Calculated properties

crystal, symmetry, case, method, remark, result
Mg2ScTaO6, R3, "Ti substituting for Sc, 1 in 4", mBEEF, -, total spin moment m_s of the cell 1 μ_B; highest spin moment of any atom 0.855 μ_B
Ag2SnSiTe4, "Fmm2, No. 42", "point defect Cu_Sn, on 1 of 4 sublattice sites", HSE06, doubtful: it includes the strain energy of another functional's geometry, energy of substitution 0.3 eV
Sc5Ru4Ga, "P4/mmm, No. 123", "neutral point defect V_Sc (site 2 of 3), relative to the pure elements, supercell of 40 atoms", OFR2, doubtful: it includes the strain energy of another functional's geometry, E_form 5.1 eV
TaW2Mo8, "C2/m, No. 12", "(100) face, film 11.2 angstroms in thickness", r2SCAN+SOC, doubtful: it includes the strain energy of another functional's geometry, surface energy 3.7 J/m²
YGe2TaO8, I-4, "neutral Li interstitial, 24-atom cell, from the pure elements", MS2, doubtful: it includes the strain energy of another functional's geometry, E_form 0.2 eV
Ti4SiBi2, -, "slab model of the (101) surface, roughly 9 angstroms thick, using the ordered phase's crystallographic axes, outermost titanium atoms replaced by scandium", r2SCAN, -, net magnetization 0.5 Bohr magnetons per atom
W2S3Te, C2/m, "sheet, 2 layers", r2SCAN+D3(BJ), -, CBM effective mass 0.43 m_0
NaBrF2, "P63/mmc, No. 194", "point defect I_Br, on 1 of 8 sublattice sites", HSE06, doubtful: it includes the strain energy of another functional's geometry, energy of substitution -0.3 eV
NiAs-type MgTe, -, "(11-20) face, film 10.5 angstroms in thickness", r2SCAN, -, electron affinity (EA) 4.0 eV
Zr2IrPtSi2, "Pmn21, No. 31", "(100) face, film 7.8 angstroms in thickness", MS0, -, WF 4.4 eV
Ba3Ag2Sn2, "C2/m, No. 12", "(010) face, film 12.4 angstroms in thickness", PBEsol, -, WF 2.8 eV
ScZrGe, "P4/nmm, No. 129", "(001) face, film 22.5 angstroms in thickness", HISS, -, DOS within ~0.2 eV of E_F 0.316 states/eV per atom
Ba3SrTa2O9, "P-3m1, No. 164", "point defect Al_Ta, on 1 of 4 sublattice sites", MS0, -, total spin moment m_s of the cell 2 μ_B; highest spin moment of any atom 0.546 μ_B
ZrScCo4Al2, "P4/mmm, No. 123", -, PBEsol+DMFT, -, maximum dynamically screened moment of a d shell in the paramagnetic state 0.289 μ_B; maximum instantaneous local moment of a d shell 1.414 μ_B; quasiparticle mass enhancement factor m*/m_b 1.573
Ta3VMn4Co8, "Pm-3m, No. 221", -, MACE-MPA-0 (machine-learned potential), -, "G_H 51.58 GPa; modulus of elasticity (Hill average) 142.0 GPa; frequency of the highest optical mode at Γ in the computed cell 248.7 1/cm; energy of mixing ΔE_mix (reference states: TaMnCo2 and VMnCo2, both in space group Fm-3m) 14.25 meV/atom; ν (Hill average) 0.377; polycrystalline longitudinal elastic wave velocity v_l 5.035 km/s"
Co3Si, "Pm-3m, No. 221", "neutral point defect V_Si, simulation box of 32 atoms", PBEsol, doubtful, total spin moment m_s of the cell 13.54 μ_B